Computed values

[r2SCAN+rVV10] methylated amorphous SiO2 (a model of SiOCH), with 2.8 Si-CH3 and 1.4 OH per nm², carrying the product of O-H* + Ru(tmm)(CO)3 → O-Ru(CO)3(tmm·H)*, reaction Ru(CO)3(tmm·H)* + H2 → RuH(CO)3(tmm·H)* + H* (with that H on an atom that held the fragment), 1.45 nm² periodic slab model (remark: one patch of a glass that a learned potential made; the precursor's own reaction is doubtful; the reference surface relaxed to a lower form; the slab may have a lower form; the surface rearranged as it relaxed): H–O bond length of the newly formed bond in the product = 1.02 Å, Ru–H bond length of the newly formed bond in the product = 1.64 Å
[r2SCAN+rVV10] a-Al2O3 (7.2 OH/nm²), reaction ethanedithiol → C2H5S2* + H* (by S-H scission; ethanedithiol = 1,2-ethanedithiol), 1.11 nm² periodic slab model (remark: one patch of a glass that a learned potential made; the slab has a lower form): H–O bond length of the newly formed bond in the product = 0.98 Å, S–Al bond length of the newly formed bond in the product = 2.26 Å
[r2SCAN+rVV10] amorphous HfO2 with 6.7 OH per nm², reaction C4H9S* → C4H8 + S* + H* at a full inhibitor layer of butanethiol (bound by BuSH + OH* → C4H9S* + H2O; 3.3 per nm²), 1.19 nm² cell (remark: one patch of a glass that a learned potential made): H–O bond length of the newly formed bond in the product = 0.97 Å